DFT results

Formula & Functional & Remark & Dissociation energy at 0 K [eV] \\
\hline
gas-phase dissociation SiCl2(OiPr)⁺ → SiCl(OiPr)⁺ + Cl & ωB97M-V//ωB97X-D3(BJ) & not checked against measurements & 4.55 \\
the gas-phase dissociation IrMeCl⁺ → IrCl + CH3⁺ & ωB97M-V//ωB97X-D3(BJ) & not checked against measurements & 3.70 \\
the gas-phase dissociation BH2(OSiMe3)⁺ → BH2 + OSiMe3⁺ (rearranged) & ωB97M-V//ωB97X-D3(BJ) & not checked against measurements & 2.99 \\
SiOCl⁻(g) → SiCl⁻(g) + O(g) & ωB97M-V//ωB97X-D3(BJ) & not checked against measurements & 7.66 \\